DFT results

MoAl$_{2}$ (I4/mmm); r2SCAN; electronic DOS in a window of about ±0.2 eV centered on the Fermi energy: 0.877 states/eV per atom; avg. Fermi velocity v$_{F}$: 3.206 10⁵ m/s
HfNbZn6 (P4/mmm); HSE06; wavenumber of the lowest-lying optical phonon at the Brillouin zone centre (negative if imaginary): 104.8 cm-1
bismuth fluoride (P6$_{3}$/mmc), 10 GPa; r2SCANh; calculated band gap: 6.96 eV
NbCoNiAl (P-43m); MS-B86bl; spin polarization near E$_{F}$: -24.85 %; maximum local spin moment: 1.324 μB
Lu$_{4}$CTe$_{3}$ (Cmmm); SevenNet-0 (machine-learned potential); volume: 24.4 Å^3/atom
ordered Mg$_{0.75}$Hg$_{0.25}$S (P$\bar{4}$3m); optB88-vdW; calculated minimum direct energy gap: 1.857 eV
Ag$_{2}$CdSiSSe$_{3}$ (Cm); M06; calculated band gap: 2.08 eV
ordered Si$_{0.5}$Ge$_{0.5}$SbSe$_{3}$ (R$\bar{3}$), R$\bar{3}$ atomic arrangement with 0% mixed pairs; MACE-MPA-0+D3(BJ) (machine-learned potential); formation enthalpy: -0.30 eV per atom